DFT results

DFT-LDA predicts that the hafnium zirconium oxide Hf3ZrO6 (Cmm2) has a theoretical electronic band gap of 0.00 eV. r2SCAN+rVV10 predicts that the (0001) Cs4AsO3 surface (R-3m) has a surface energy per unit area of 0.11 J/m^2. r²SCAN gives the (11-1) surface of KNa3Ga4Te8 (P21) (against: water) (remark: from the mean of two faces 1.2 eV apart; about 0.3 eV more on a face of like energy) an ionization potential (semilocal DFT) of 5.30 eV and an EA (semi-local DFT) of 3.28 eV. r²SCAN gives the Hf-Zr-Pd-Au compound HfZrPd2Au4 (P2/c) a ρ of 15.20 g/cm³, an energy above the convex hull of competing phases of -1 meV/atom, a cohesive energy of 4.90 eV atom⁻¹ and a Fermi-level density of states of 0.41 per eV per atom. r²SCAN predicts that the (1 1 2) facet of Y-Ni-Sn compound Y2Ni2Sn (Immm) has a ΔE_ads of undissociated CH4 at the r²SCAN level of -0.22 eV. r²SCAN predicts that the (0 0 1) (NH4)4KMgZn6In2F21 surface (P1) has a surface energy per unit area of 0.41 J/m^2. r²SCAN gives the lithium tantalum oxide LiTaO2 (P63/mmc) a mean atomic volume of 9.5 Å^3/atom. HSE predicts that CuGaTeS (Cc) has a theoretical electronic band gap of 1.65 eV. r2SCAN+D4 gives the molybdenum sulfide Mo4S35 (P-1) a bulk modulus of 22 GPa. r²SCAN predicts that the (21-30) surface of wurtzite ZnS (P63mc) has a surface energy per unit area of 0.51 J/m^2. r2SCAN+U gives PrBi8Fe7(BO3)16 (R-3) a mean atomic volume of 11.1 Å^3/atom. HSE predicts that sulvanite copper niobium sulfide (P-43m) has a theoretical lowest direct bandgap of 3.11 eV. r²SCAN gives the (1 0 0) facet of praseodymium titanium oxide PrTiO3 (Pnma) (remark: on (100), N next to Pr and Ti, H to O) a r2SCAN dissociative adsorption energy of NH3 (adjacent fragments) of -1.20 eV. HSE06+D3 predicts that LiCu2PS4 (Pnma) has a net magnetic moment μ of 0.00 μB per atom. r2SCAN+U, harmonic predicts that the copper vanadium oxide CuVO3 (Pnma) has a r2SCAN+U frequency of the lowest zone-center optical mode (imaginary reported as negative) of 42 cm^-1, a max. phonon frequency at q = 0 (r2SCAN+U, without NAC) of 974 cm^-1, a lowest phonon frequency at cell-doubling wave vectors (r2SCAN+U, negative if imaginary) of 23 cm^-1, a r2SCAN+U most negative phonon frequency (0 if no imaginary modes) of 0 cm^-1, an upper limit of the r²SCAN+U phonon spectrum of 974 cm^-1 and a mean phonon wavenumber at the r²SCAN+U level of 354 cm^-1. r²SCAN predicts that Sr26SiO27 (R3m) has a shear modulus of elasticity of 48 GPa and an elastic modulus (E) of 122 GPa.